Computed values

Q: What does SevenNet-0 (machine-learned potential) give for W replacing Ti (site 2 of 2) in orthorhombic CrN4Ti3 (space group No. 47) (1 in every 12 substituted)?
A: The substitution energy is 3.09 eV.

Q: What does r²SCAN+rVV10 give for Ni substituting for Sn in Cu2HgSnTe4 (space group I-42m) (1 in 4)?
A: The substitution energy is 0.76 eV.

Task: estimate the MACE-MPA-0 (machine-learned potential) result for Ge replacing O (site 8 of 8) in monoclinic silicon(IV) oxide (SiO2) (space group No. 12) (1 in every 24 substituted).
Answer: substitution energy 7.19 eV

Q: What does DFT-LDA give for Br substituting for Se in chalcopyrite AgGaSe2 (space group I-42d) (1 in 16) (remark: doubtful: it includes the strain energy of another functional's geometry)?
A: The substitution energy is 0.56 eV.

Task: estimate the r²SCAN result for W substituting for Ta (next to 6 Nb and 2 Ta) in Ta3Nb13 (space group Amm2) (1 in 6).
Answer: substitution energy -0.12 eV

Q: What does r²SCAN+D3(BJ)-ATM give for Se replacing O (site 2 of 4) in carlfriesite (CaO8Te3) (1 in every 16 substituted)?
A: The substitution energy is 3.54 eV.

Q: What does GGA-PBEsol give for Ge replacing Ga in tetragonal Ga2InMg9 (space group No. 123) (1 in every 8 substituted)?
A: The substitution energy is -0.05 eV.

Q: What does DFT-LDA give for Sn replacing Ga (site 4 of 7) in monoclinic ordered Ga0.875Al0.125P0.25Sb0.75 (space group No. 8) (1 in every 21 substituted) (remark: doubtful: it includes the strain energy of another functional's geometry)?
A: The substitution energy is 0.83 eV.

Task: estimate the DFT-LDA result for Zr replacing Al (site 1 of 2) in monoclinic strontium dialuminate (SrAl4O7) (space group No. 15) (1 in every 8 substituted) (remark: doubtful: it includes the strain energy of another functional's geometry).
Answer: substitution energy 1.45 eV

Task: estimate the r²SCAN result for P replacing Te (next to 3 Ti) in trigonal MnTe4Ti (space group No. 164) (1 in every 16 substituted) (remark: doubtful: it includes the strain energy of another functional's geometry).
Answer: substitution energy 0.62 eV

Task: estimate the GGA-PBEsol result for Au replacing Ag (site 3 of 4) in orthorhombic Ag7Al (space group No. 47) (1 in every 28 substituted) (remark: doubtful).
Answer: substitution energy -0.15 eV

Q: What does PBEsol+D3(BJ) give for B replacing Sn in perovskite barium metastannate (1 in every 8 substituted) (remark: doubtful: it includes the strain energy of another functional's geometry)?
A: The substitution energy is 2.46 eV.

Task: estimate the GGA-PBEsol result for Ag replacing Pd in tetragonal InLa2Pd2 (space group No. 127) (1 in every 12 substituted).
Answer: substitution energy 1.04 eV

Q: What does r²SCAN give for Ca replacing Na in tetragonal ordered Na0.5Li0.5BaH3 (space group No. 123) (1 in every 4 substituted)?
A: The substitution energy is 0.30 eV.

Task: estimate the HSE06+D3(BJ) result for S substituting for Se (next to 2 In, 1 Sb and 1 Se) in InSbSe4 (space group P2/m) (1 in 16) (remark: doubtful: it includes the strain energy of another functional's geometry).
Answer: substitution energy -0.11 eV

Task: estimate the GGA-PBEsol result for Se replacing S (site 3 of 3) in rhombohedral S5TeZn6 (space group No. 146) (1 in every 20 substituted).
Answer: substitution energy 0.36 eV

Task: estimate the r²SCAN+D3(BJ) result for As substituting for Se (site 4 of 4) in Pt5PdSe12 (space group C2/m) (1 in 24).
Answer: substitution energy 0.47 eV

Task: estimate the r²SCAN result for O replacing P (site 1 of 3) in rhombohedral AlAs2B4P3 (space group No. 160) (1 in every 12 substituted).
Answer: substitution energy -0.23 eV

Task: estimate the HSE result for Pb replacing P in monoclinic InNaP (space group No. 12) (1 in every 12 substituted).
Answer: substitution energy 1.65 eV

Task: estimate the r²SCAN+rVV10 result for Sn replacing Mg in hexagonal magnesium diboride (1 in every 24 substituted).
Answer: substitution energy 2.37 eV

Q: What does PET-MAD-S 1.6 (machine-learned potential) give for Cd replacing Ca in hexagonal CaHf3N4 (space group No. 194) (1 in every 6 substituted)?
A: The substitution energy is 3.18 eV.

Q: What does r²SCAN+D3(BJ) give for Te substituting for As in B4P2AsSb (space group P-4m2) (1 in 8) (remark: doubtful)?
A: The substitution energy is 2.57 eV.

Q: What does HSE give for Si replacing Ga in MAX-phase CGaTi2 (1 in every 8 substituted)?
A: The substitution energy is -0.17 eV.

Task: estimate the HSE result for S substituting for C in rock-salt TaC (space group Fm-3m) (1 in 27).
Answer: substitution energy 1.56 eV

Task: estimate the GGA-PBEsol result for S replacing Se in tetragonal AsCu3Se4 (space group No. 121) (1 in every 16 substituted).
Answer: substitution energy -0.21 eV

Task: estimate the HSE result for Ag replacing Y in ThSi2-type yttrium disilicide (space group No. 141) (1 in every 18 substituted).
Answer: substitution energy 3.96 eV

Q: What does PET-OMAD-S (machine-learned potential) give for In replacing Pd (site 1 of 3) in tetragonal Ca2Ge3Pd4Zn (space group No. 115) (1 in every 16 substituted)?
A: The substitution energy is 1.09 eV.

Q: What does r²SCAN+SOC give for Ta replacing Zr in rhombohedral Mo3N4Zr3 (space group No. 155) (1 in every 12 substituted) (remark: doubtful: it includes the strain energy of another functional's geometry)?
A: The substitution energy is 1.10 eV.

Task: estimate the DFT-LDA result for In replacing Ga (site 2 of 3) in orthorhombic AgGa4Ge3Sr2 (space group No. 21) (1 in every 12 substituted) (remark: doubtful: it includes the strain energy of another functional's geometry).
Answer: substitution energy 0.38 eV

Q: What does MS0 give for Ti replacing Hf (site 2 of 2) in trigonal Hf2S8SnTa (space group No. 156) (1 in every 8 substituted) (remark: doubtful: it includes the strain energy of another functional's geometry)?
A: The substitution energy is 0.75 eV.

Q: What does PET-MAD-S 1.6 (machine-learned potential) give for P replacing Bi (4-fold site) in orthorhombic Bi3IrO7 (space group No. 63) (1 in every 12 substituted) (remark: doubtful: the cell's symmetry or starting geometry may have kept it from a lower structure)?
A: The substitution energy is -0.45 eV.

Task: estimate the r²SCAN result for Sb replacing Si in tetragonal Au2Si2Y (space group No. 139) (1 in every 10 substituted).
Answer: substitution energy 0.82 eV